crystal, symmetry, case, functional, result
MgZnSe2, P-4m2, "Sn on Mg's site, an ordered alloy", DD-RSH-CAM, "nearest-neighbour Sn–Se distance, charge state +2 2.54 Å; Sn displacement from the ideal lattice site, charge state +2 0.01 Å; nearest-neighbour Sn–Se distance, charge state 0 2.79 Å; Sn displacement from the ideal lattice site, charge state 0 0.02 Å"
ordered Mg0.25Zn0.75Se, P-43m, "tin incorporated on the zinc sublattice, ordered alloy", HSE06 hybrid DFT, "nearest-neighbour Sn–Se distance, charge state +2 2.55 Å; Sn displacement from the ideal lattice site, charge state +2 0.00 Å; nearest-neighbour Sn–Se distance, charge state +1 2.67 Å; Sn displacement from the ideal lattice site, charge state +1 0.01 Å; nearest-neighbour Sn–Se distance, charge state 0 2.81 Å; Sn displacement from the ideal lattice site, charge state 0 0.04 Å"